DFT results

Calculations on a phosphorus–oxygen defect pair (P(Si)–Oᵢ) in β-silicon nitride in P6₃/m, #176 (most favourable atomic arrangement for each defect charge) with HSE06 hybrid DFT (remark: the supercell may bias an open shell's anisotropy; a charge isn't stable at this strain; not checked against measurements) yield a strain-induced shift in formation energy under -2% in-plane biaxial strain on (001), charge state q = 0 of 402 meV.